Computed values

α-Al2O3 (R-3c), oxygen-site nitrogen adjacent to aluminum-site yttrium, charge 0, spin 1/2, about C1 symmetry, nucleus: O with 4 Al at 1.86 to 1.98 Å, 2.63 Å from the atom with the most spin by HSE06 => smallest-magnitude principal value of the ¹⁷O hyperfine tensor -7.59 MHz, principal component of A(¹⁷O) with the second-largest magnitude -7.62 MHz, oxygen-17 hyperfine interaction tensor eigenvalue farthest from zero -24.0 MHz, core-polarization contribution to the ¹⁷O isotropic hyperfine coupling constant 4.10 MHz
monoclinic ZrO2 (P21/c), Ag on Zr's site, charge -2, spin 1/2, about C1 symmetry, nucleus: O with 3 Zr at 2.09 to 2.22 Å and 1 Ag at 2.12 Å, 2.12 Å from the atom with the most spin by HSE06 => smallest-magnitude principal value of the ¹⁷O hyperfine tensor -26.7 MHz, principal component of A(¹⁷O) with the second-largest magnitude -26.9 MHz, oxygen-17 hyperfine interaction tensor eigenvalue farthest from zero -68.2 MHz, core-polarization contribution to the ¹⁷O isotropic hyperfine coupling constant 11.1 MHz
alpha-quartz SiO2, silicon-site boron adjacent to oxygen-site sulfur, charge +2, spin 1/2, about C1 symmetry, nucleus: O with 1 B at 1.33 Å and 1 Si at 1.65 Å, 2.96 Å from the atom with the most spin by HSE06 => smallest-magnitude principal value of the ¹⁷O hyperfine tensor -5.05 MHz, principal component of A(¹⁷O) with the second-largest magnitude -5.18 MHz, oxygen-17 hyperfine interaction tensor eigenvalue farthest from zero -13.8 MHz, core-polarization contribution to the ¹⁷O isotropic hyperfine coupling constant 2.05 MHz
HfZrO4 (Pc), hafnium-site strontium adjacent to hafnium-site tantalum, polar orthorhombic phase, Hf and Zr in alternate (001) planes, charge -2, spin 1/2, about C1 symmetry, nucleus: O with 1 Ta at 2.13 Å, 2 Zr at 2.17 to 2.20 Å and 1 Hf at 2.24 Å, 2.13 Å from the atom with the most spin by HSE06 => smallest-magnitude principal value of the ¹⁷O hyperfine tensor 4.27 MHz, principal component of A(¹⁷O) with the second-largest magnitude 5.33 MHz, oxygen-17 hyperfine interaction tensor eigenvalue farthest from zero -6.63 MHz, core-polarization contribution to the ¹⁷O isotropic hyperfine coupling constant 1.58 MHz
o-HfO2 (Pca21), oxygen-site carbon adjacent to hafnium-site zirconium, charge +1, spin 1/2, on the O site with 4 Hf at a mean 2.18 Å, about C1 symmetry, nucleus: O with 2 Hf at 2.03 to 2.08 Å and 1 Zr at 2.24 Å, 2.56 Å from the atom with the most spin by HSE06 (remark: the electron may be partly the host's own) => smallest-magnitude principal value of the ¹⁷O hyperfine tensor -13.6 MHz, principal component of A(¹⁷O) with the second-largest magnitude -13.8 MHz, oxygen-17 hyperfine interaction tensor eigenvalue farthest from zero -32.9 MHz, core-polarization contribution to the ¹⁷O isotropic hyperfine coupling constant 4.80 MHz
ZnO, zinc-site sodium adjacent to an oxygen-site vacancy, charge 0, spin 1/2, about Cs symmetry, nucleus: O with 4 Zn at 1.93 to 1.99 Å, 1.93 Å from the atom with the most spin, mean of 2 alike by HSE06 (remark: this charge is never the stable one) => smallest-magnitude principal value of the ¹⁷O hyperfine tensor -19.2 MHz, principal component of A(¹⁷O) with the second-largest magnitude -19.4 MHz, oxygen-17 hyperfine interaction tensor eigenvalue farthest from zero -34.2 MHz, core-polarization contribution to the ¹⁷O isotropic hyperfine coupling constant 3.72 MHz
β-Ga2O3 (C2/m), gallium-site vanadium, charge +1, spin 1/2, on the Ga site with 6 O at a mean 2.00 Å, about Cs symmetry, nucleus: O with 1 V at 1.87 Å and 2 Ga at 1.89 Å, 1.87 Å from the atom with the most spin by HSE06 => smallest-magnitude principal value of the ¹⁷O hyperfine tensor 4.34 MHz, principal component of A(¹⁷O) with the second-largest magnitude 4.51 MHz, oxygen-17 hyperfine interaction tensor eigenvalue farthest from zero 9.44 MHz, core-polarization contribution to the ¹⁷O isotropic hyperfine coupling constant -3.92 MHz
MgO, oxygen-site nitrogen adjacent to a magnesium-site vacancy, charge 0, spin 1/2, about Cs symmetry, nucleus: O with 1 N at 1.42 Å and 3 Mg at 1.99 to 2.29 Å, 1.42 Å from the atom with the most spin by HSE06 (remark: this charge is never the stable one) => smallest-magnitude principal value of the ¹⁷O hyperfine tensor 11.9 MHz, principal component of A(¹⁷O) with the second-largest magnitude 14.7 MHz, oxygen-17 hyperfine interaction tensor eigenvalue farthest from zero -93.5 MHz, core-polarization contribution to the ¹⁷O isotropic hyperfine coupling constant 27.8 MHz